Simulation summary

| Formula | Space group | experiment | Method | Remark | Formation energy [eV/atom] |
|---|---|---|---|---|---|
| Sc2Se2O6ClF | Pm | - | PBEsol | - | -2.1 |
| ordered Hf0.75Ti0.25C | Cmmm | - | LDA | - | -1.0 |
| Mg3PtSi3Ge2 | P-62m | - | PBEsol | - | -0.2 |
| Zr3Nb5Pd2 | Amm2 | - | r2SCAN | - | -0.1 |
| Sc4Sb3Se | Pm-3m | - | BEEF-vdW | - | -1.1 |
| Cu4ZrS4 | I-42m | - | r2SCAN+SOC | - | -0.7 |
| AlInF4 | C2/c | - | PBEsol | - | -2.9 |
| LaScGa2 | P4/mmm | - | LDA | doubtful: it includes the strain energy of another functional's geometry | -0.6 |
| SrZn2AgGa | I4mm | - | PET-MAD-S 1.6 (machine-learned potential) | - | -0.3 |
| MgHgGe2As4 | I-4 | - | HSE06 | - | -0.2 |
| LuMoO4I | C2/m | - | BEEF-vdW | - | -2.4 |
| CdCN2 | R-3m | - | HSE06 | doubtful: it includes the strain energy of another functional's geometry | 2.2 |
| Ti3Mo2WB6 | C2 | - | r2SCAN | - | -0.9 |
| W3SnS6Se2 | P3m1 | - | r2SCAN+D3(BJ) | - | -0.7 |
| BeAg2GeTe4 | I-42m | - | HSE06 | - | -0.2 |
| MgPb2Br5Cl | Cm | - | r2SCAN+D3(BJ) | doubtful: it includes the strain energy of another functional's geometry | -1.5 |
| WTe2 | P-6m2 | WTe2 (Pmn21): formation enthalpy -38 kJ/mol, or -0.131 eV/atom (single crystal, 298.15 K, fluorine combustion calorimetry) | TPSS | doubtful: it includes the strain energy of another functional's geometry | -0.1 |
| Ti3Co2Cu | P4/mmm | - | PBEsol | - | -0.3 |
| RhGe2 | I4/mcm | - | HSE06 | - | -0.4 |
| W5Ti3 | Pm | - | TPSS | doubtful: it includes the strain energy of another functional's geometry | 0.1 |
| CdY2SiO6 | R-3 | - | SevenNet-l3i5 (machine-learned potential) | - | -2.7 |
| Ta4Au | Fmmm | - | PET-OMAD-S (machine-learned potential) | - | 0.0 |
| Ca2MgNi2 | Immm | - | PBEsol | - | -0.1 |
| RbBaSb | F-43m | - | r2SCAN | - | -0.9 |
| MgLaAuGa | F-43m | - | PBEsol | - | -0.6 |
| InMnP | P4/nmm | - | LDA | doubtful: it includes the strain energy of another functional's geometry | -0.2 |
| Zr2AuC | R-3m | - | SOGGA | - | -0.7 |
| InSbS2Se | P21/m | - | optB88-vdW | - | -0.4 |
| NbOI2 | C2/m | - | rVV10 | - | -1.6 |
| Ca6Se3TeS2 | C2/m | - | LDA | doubtful: it includes the strain energy of another functional's geometry | -2.1 |
| HgGa4As4Se | R3m | - | PBEsol+D3(BJ) | doubtful: it includes the strain energy of another functional's geometry | -0.2 |
| Hf3N | P6322 | - | LDA | doubtful: it includes the strain energy of another functional's geometry | -1.2 |